the reaction Al(CH3CH(CH2)CH3)Br2* → AlBr2* + CH3CH(CH2)CH3* on Al/Sc-terminated Al3Sc(111) by optB88-vdW//rev-vdW-DF2 (remark: this method puts whole depositions too far uphill) -> reaction energy relative to isolated adsorbed species, without coadsorbate interactions 0.45 eV
the reaction Ru(EtCp)2* → Ru(cyclo[C(CHCH3)CHCHCHCH])(EtCp)* + H* on Ru(0001) precovered with 5.0 H per nm², 1.59 nm² cell by optB88-vdW//rev-vdW-DF2 (remark: the same calculation in rev-vdW-DF2 missed its lab check on clean surfaces' barriers; the search may have missed a lower arrangement of the layer; any barrier to entering the layer is left out) -> transition-state energy relative to the gas-phase reactant -0.84 eV